Calculations on the reaction N2H4* → 2 NH2* on Ru(10-15) precovered with 1.8 PhEt per nm² (1.69 nm² cell, PhEt: ethylbenzene) with harmonic transition-state theory on RPBE//rev-vdW-DF2 yield a log₁₀ of the forward rate constant kf (s⁻¹) at 200 °C of 7.4, a log₁₀ of the forward rate constant kf (s⁻¹) at 300 °C of 8.4, a log₁₀ of the forward rate constant kf (s⁻¹) at 400 °C of 9.2 and a common logarithm of the rate constant of the back reaction in s⁻¹ per site, at 300 °C and unit coverages of -14.3. With r2SCAN on r2SCAN+rVV10 geometries, we obtain for the reaction B-C + CH3OH → B-OCH3 + H-C of one molecule with one B-C bond in amorphous SiBCN containing 8 atomic percent hydrogen (modeled as Si28B24N54C8H10) (for a representative 1.6 Å bond between the B under attack (bound to 2 N, 1 C) and the leaving-group C (bound to 4 B, at 108°, 118° and 119° to the bond)) (remark: barely checked against measurements; the glass is a bond-switching model; this glass's gap and easiest reactions may be those of defects; probably about 0.2 eV too low, to judge by coupled cluster on molecules) an E(TS) − E(free molecule) − E(empty glass) of 1.81 eV and an activation energy relative to the molecule's lowest-energy state next to the bond of 2.28 eV.